CoSc$_2$O [R-3m] / HSEsol / volume per atom: 13.1 A^3/atom